Calculated properties

formula  space group  case  experimental value  functional  remark  result
MoCu5  R-3c  neutral Cu vacancy (next to 9 Cu and 3 Mo), 36-atom cell, Cu-rich  -  r²SCAN  -  formation energy E_f 1.44 eV
Ag2KPSe4(100) surface  I-42m, No. 121  t_film = 10.3 Å  -  r2SCAN+rVV10  -  electron affinity χ 3.53 eV
Au2V3(110) surface  I4/mmm, No. 139  t_film = 6.5 Å  -  HSE06  doubtful: it includes the strain energy of another functional's geometry  γ_surf 1.81 J/m²
Al4HfTi2(101) surface  I4/mmm, No. 139  t_film = 8.3 Å  -  PBEsol  -  density of states within about 0.2 eV of the Fermi energy 0.833 states/eV per atom
Al6Cu2IrRu3  P4mm, No. 99  point defect V_Ru× (site 1 of 3), cell size N_atoms = 48  -  SG4  -  density of states within about 0.4 eV of the Fermi energy 0.394 states/eV per atom
Ba6N6ORu2  R-3, No. 148  -  -  r2SCAN+D3(BJ)  -  net magnetic moment μ 0.15 μB/atom
PSU  P4/nmm, No. 129  -  ordered moment 1.6 μB (ZrSiS type, for U)  HSE06  -  density of states within about 0.4 eV of the Fermi energy 0.342 states/eV per atom; spin polarisation in the vicinity of the Fermi level 30.93 %; largest on-site spin moment 1.881 Bohr magnetons
Cu3SbSe4  Pmn2_1, No. 31  point defect P_Se (site 1 of 3), 1 of 16 replaced  -  r²SCAN  -  density of states within about 0.4 eV of the Fermi energy 0.339 states/eV per atom
Li4O5Se  C2/c, No. 15  point defect Nb_Se, 1 of 4 replaced  -  PBEsol+U  doubtful: the moment doesn't fit the electron count, so bands are partly filled on this k-mesh  total spin magnetic moment of the cell 0.867 Bohr magnetons; largest on-site spin moment 0.111 Bohr magnetons
Ca2Ge4Pt3Zr  P-4m2, No. 115  -  -  r²SCAN  -  density of states within about 0.4 eV of the Fermi energy 0.417 states/eV per atom
Te4O9  R-3  Au substituting for Te (6-fold site), 1 in 8  -  HSE06+D3(BJ)  doubtful: it includes the strain energy of another functional's geometry  substitution energy 7.74 eV
CdO6SnW  P4_2nm, No. 102  -  -  HISS  -  average electron effective mass 0.83 m₀
Sc3Ir3Ge2Si  P31m  -  -  r2SCAN+SOC  -  density of states within about 0.4 eV of the Fermi energy 0.308 states/eV per atom
CoMnS3(100) surface  P2_1/m, No. 11  t_film = 17.0 Å  -  PET-OMat-S (machine-learned potential)  -  γ_surf 0.54 J/m²
Co2NiAgAl4  Cmmm  (100) surface, 9.1 Å film  -  PBEsol  -  electron work function 4.09 eV
TaW  P-1, No. 2  point defect N_i×, cell size N_atoms = 32  -  SG4  -  density of states within about 0.4 eV of the Fermi energy 0.595 states/eV per atom
TiNb2Sb  P42/mmc  neutral Sb-on-Ti antisite, 32-atom cell, from the pure elements  -  PET-OMat-S (machine-learned potential)  -  formation energy E_f 0.96 eV
RhTi2  I4/mmm, No. 139  point defect In_Rh, doped with 20% indium  -  mBEEF  -  density of states within about 0.4 eV of the Fermi energy 0.633 states/eV per atom
Au2SnBi2  P-1  -  -  r²SCAN  -  density of states within about 0.4 eV of the Fermi energy 0.405 states/eV per atom
LaNNiSi  P4/nmm, No. 129  point defect O_N, 1 of 8 replaced  -  r²SCAN  -  a 3.832 Å; c-axis lattice parameter 8.291 Å; mean shortest interatomic distance from the doping site 1.780 Å; relative change in mean atomic volume -0.208 %
Ir3Mo  P6_3/mmc, No. 194  point defect Ca_Ir, 1 of 18 replaced  -  vdW-DF3-opt1  doubtful: it includes the strain energy of another functional's geometry  substitution energy 2.39 eV
AlCdCl4  P-1, No. 2  2D form, number of layers: 1  -  r2SCAN+rVV10  -  electron affinity χ 3.26 eV
GaHf3Sb2Zr3  P-62m, No. 189  -  -  r²SCAN  -  compression modulus 123 GPa
GaLu2Ni  P4/mmm, No. 123  -  -  r²SCAN  -  V/N 19.3 Å³ per atom